| Compound | Symmetry | Functional | Remark | Net moment [μB/atom] |
|---|---|---|---|---|
| NdZn₃As₃ | #40 | r2SCAN | 4f moments left out | 0.00 |
| HgBe₂Te₃ | #9 | r²SCAN+rVV10 | - | 0.00 |
| Ba₁₆FeSc₇Mo₈O₄₈ | #69 | r²SCAN+U | - | 0.00 |
| Rh₄GaGe₃ | #146 | r2SCAN | - | 0.00 |
| Ce₃B₂N₄ | #71 | r2SCAN | the magnetic order is undecided | 0.23 |
| ErCu4Al | P-6m2 | r2SCAN | 4f moments left out | 0.00 |
| Ca₂NiPtP₂ | #26 | r2SCAN | - | 0.00 |
| MnFeGa₂ | #47 | r2SCAN | - | 0.00 |
| CsDy₅S₈ | #12 | r²SCAN+rVV10 | 4f moments left out | 0.00 |
| Mg₁₆Zn₇BeSe₁₆S₈ | #6 | r²SCANh | - | 0.00 |
| Cd₂Zn₂Te₃Se | #5 | r²SCANh | - | 0.00 |
| Ca2ZrN2 | P-3m1 | r²SCAN+rVV10 | - | 0.00 |
| Sc2AsS | R-3m | LDA | - | 0.00 |
| ScOsGe | #189 | r2SCAN | - | 0.00 |
| Cd₄Te₂SeS | #121 | HSE06+D3 | - | 0.00 |
| RbGdCdSe₃ | #63 | r²SCAN+rVV10 | - | 0.00 |
| Fe2CoAl | P4/nmm | r2SCAN | - | 1.56 |
| zinc-blende ZnS | - | HSE06+D3 | - | 0.00 |
| CdZn7Te8O32 | C2 | r²SCANh | - | 0.00 |
| Ba5Bi3O | I4/mcm | r²SCAN+rVV10 | - | 0.00 |
| Ru₃Os | #194 | r2SCAN | - | 0.00 |
| ScIr₂O₆ | #11 | r2SCAN | the magnetic order is undecided | 0.00 |
| Y₂FeSbO₇ | #74 | r2SCAN | - | 0.00 |
| SrBe(AsO4)F | Cc | r²SCAN+rVV10 | - | 0.00 |
| Pd₅Ge₂ | #123 | r2SCAN | - | 0.00 |
| MgZnTi2O6 | R3 | r²SCAN+rVV10 | - | 0.00 |
| VCr₂Si₆ | #21 | r2SCAN | the magnetic order is undecided | 0.11 |
| CaYCuSe₃ | #63 | r2SCAN | - | 0.00 |
| Y3Cu2Ga | Cmcm | r2SCAN | the magnetic order is undecided | 0.09 |
| HfTaAl₆ | #123 | PBEsol | - | 0.00 |
| HfZr₃N₂ | #164 | r2SCAN | the magnetic order is undecided | 0.13 |
| Ni₈CoRh₁₅O₃₂ | #2 | HSE06 | the magnetic order is undecided | 0.00 |